Calculated properties

HSE gives P substituting for Se (next to 4 Cu) in Cu4TeSe5 [Pmmn] (1 in 20) a density of electronic states g(E) within roughly 0.4 eV on either side of the Fermi level of 0.449 states/eV per atom.
optB88-vdW gives Ga substituting for Au in Au2In3Sb [P-4m2] (1 in 8) a density of electronic states g(E) within roughly 0.4 eV on either side of the Fermi level of 0.381 states/eV per atom.
GGA-PBEsol predicts that a C_N center (site 5 of 6) in TaMo₇N₈ [Cm, monoclinic] (substituted fraction x = 1/16) has a density of electronic states g(E) within roughly 0.4 eV on either side of the Fermi level of 0.439 states/eV per atom.
r²SCAN predicts that a Sb_Ge center (site 1 of 5) in VMo₃Ge₅Si₃ [Pm, monoclinic] (substituted fraction x = 1/10) has a density of electronic states g(E) within roughly 0.4 eV on either side of the Fermi level of 0.199 states/eV per atom.
GGA-PBEsol predicts that a neutral Oᵢ center in Ti₆PtIn [Pm3̄, cubic] (cell size N_atoms = 32) has a density of electronic states g(E) within roughly 0.4 eV on either side of the Fermi level of 1.105 states/eV per atom.
r²SCAN+rVV10 predicts that a neutral Vac_V center in V₆CrGe [Pm3̄, cubic] (cell size N_atoms = 32) has a density of electronic states g(E) within roughly 0.4 eV on either side of the Fermi level of 0.966 states/eV per atom.
HSE12 gives TaRu3B [Pm-3m] a density of electronic states g(E) within roughly 0.4 eV on either side of the Fermi level of 0.175 states/eV per atom.
HSEsol gives LaAuIn5 [P4/mmm] a density of electronic states g(E) within roughly 0.4 eV on either side of the Fermi level of 0.375 states/eV per atom.